{"formula": "V₄CP₂N", "sg": "P3̄m1", "xc": "PET-OMat-S (machine-learned potential)", "lowest zone-centre optic mode frequency (negative when imaginary) [cm^-1]": 133.3}
{"formula": "NiCo₂Si₃P₆", "sg": "C2", "case": "8 GPa", "xc": "MACE-MPA-0 (machine-learned potential)", "volume per atom [Å³ per atom]": 15.1}
{"formula": "GaAuLaSr", "sg": "F4̄3m", "case": "keeping the CaLaAuGa lattice", "xc": "PET-OMat-S (machine-learned potential)", "remark": "without LO-TO splitting", "top zone-centre optical mode [cm^-1]": 143}
{"formula": "IrCrTa₂", "sg": "P4/mmm", "case": "8 GPa", "xc": "r²SCAN", "volume per atom [Å³ per atom]": 14.9}
{"formula": "PdCsBr₃", "sg": "C2/m", "case": "+4.5% (100) biaxial strain", "xc": "GGA-PBEsol", "remark": "doubtful", "average ε∞": 3.767, "directionally averaged long-wavelength refractive index": 1.941}
{"formula": "Ga₂Mn₂YC", "sg": "P4/mmm", "case": "uniaxial ε_[100] = -3%, ε⊥ = 0", "xc": "PBEsol+DMFT", "calculated VBM–CBM gap [eV]": 0.00}
{"formula": "Sn₃OsFe₂Nb₃Li₃", "sg": "Imm2", "xc": "LDA", "remark": "doubtful: it includes the strain energy of another functional's geometry", "energy relative to the composition-weighted average of LiNbFeSn and LiNbOsSn in their F4̄3m forms [meV atom⁻¹]": 6.053}
{"formula": "Sn₃InLu₂O₆", "sg": "C2/m", "case": "-2% (010) biaxial strain", "xc": "r²SCAN", "volume per atom [Å³ per atom]": 16.0}